| compound | symmetry | system | theory | remark | result |
|---|---|---|---|---|---|
| AgMgAsS4 | I-4 | - | evGW0@r2SCAN | - | calculated bandgap energy 3.18 eV |
| Lu2NbPO8 | P-42m, no. 111 | - | r²SCAN | doubtful: the cell and its end members may not have kept one structure | mixing enthalpy with respect to P4/nbm LuPO4 and P4/nbm LuNbO4 24.06 meV/atom |
| CrVO4-type indium phosphate | - | - | GGA-PBEsol | - | heat of formation -2.12 eV atom⁻¹ |
| In3Al2GaSb6 | P31m, no. 157 | (0001) biaxial strain, ε = +1.5% | GGA-PBEsol | - | ΔE vs. the undeformed cell 4.383 meV/atom; average in-plane stress (σxx + σyy)/2 (tensile > 0) 1.440 GPa |
| CaZn2Ga3 | P6/mmm, no. 191 | - | GGA-PBEsol | - | single-crystal elastic constant C33 136.6 GPa; single-crystal elastic constant C44 12.38 GPa; intraband plasma frequency ωp (isotropic average) 7.548 eV; basal-plane Drude plasma energy ħω_p 7.466 eV; Drude plasma frequency for light polarized along c 7.709 eV; bulk resistivity × MFP, directional mean 9.617 10⁻¹⁶ Ω m² |
| Sc3LiAl2 | P4/mmm, no. 123 | - | HISS | without LO-TO splitting | maximum zone-center phonon frequency (no LO-TO splitting) 358 cm^-1 |
| Tl2PbI4 | C2/m, no. 12 | - | HSE | doubtful: it relaxed to a cell whose proportions differ from the given one's by over 8% | average volume per atom 47.5 A^3/atom |
| TiNbMo2 | Pm, no. 6 | - | PET-OMat-S (machine-learned potential) | - | average volume per atom 16.5 A^3/atom |
| CaLa2Ir | R3m, no. 160 | under 2 GPa pressure | SOGGA | - | average volume per atom 32.8 A^3/atom |
| VInO2 | R-3m, no. 166 | - | MS-B86bl | - | average volume per atom 13.4 A^3/atom |
| Hf2TiC3 | I4/mmm, no. 139 | - | PET-OMAD-S (machine-learned potential) | - | Hill-averaged shear modulus GH 165.5 GPa; Young's modulus (Voigt–Reuss–Hill average) 400.9 GPa; single-crystal elastic constant C11 447.7 GPa; single-crystal elastic constant C12 162.0 GPa; single-crystal elastic constant C13 86.57 GPa; single-crystal elastic constant C33 517.6 GPa |
| NaGaIn2Cl6 | R-3, no. 148 | - | GW (G₀W₀@HSE06) | - | calculated bandgap energy 4.91 eV |
| ScTiMn4 | F-43m, no. 216 | (111) biaxial strain, ε = -1% | PET-OMat-S (machine-learned potential) | - | average volume per atom 13.2 A^3/atom |
| ordered AgIn0.5Ga0.5SeTe | C2, no. 5 | +3% (001) biaxial strain, out-of-plane dimension fixed | DD-PBE0 | - | calculated min. direct gap 0.748 eV |
| CoInO4 | P21/c | on the lattice of IrInO4 | r²SCAN | - | DOS near EF (about ±0.4 eV) 0.378 states/eV per atom; spin polarisation in the vicinity of the Fermi level -84.00 %; highest spin moment of any atom 1.049 Bohr magnetons |
| SbSeCl | C2/m, no. 12 | (100) biaxial strain, ε = +2% | rVV10 | - | calculated bandgap energy 0.57 eV |